Sn₂TiHfS₈ (space group #12)
functional: DFT (LDA)
ΔH_mix relative to TiSnS₄ (Imma) and HfSnS₄ (Imma): 2.431 meV atom⁻¹